Simulation summary

formula & case & functional & remark & barrier for the forward reaction [eV] & activation energy of the reverse reaction [eV] & energy of the final state relative to the initial state [eV] \\
\hline
O-vacancy center near the dielectric/semiconductor interface of HfO₂/SiO₂/s-Si₀.₅Ge₀.₅(001) (strained to Si) & 0.7 Å into the amorphous SiO2 from interface 1, the upper (001) face of Si0.5Ge0.5 against SiO2, total charge 0, reaction: Si-Si + H2O → Si-OH + H-Si & RPBE & one path at one site in one model; not checked against measurements & 0.71 & 1.88 & -1.18 \\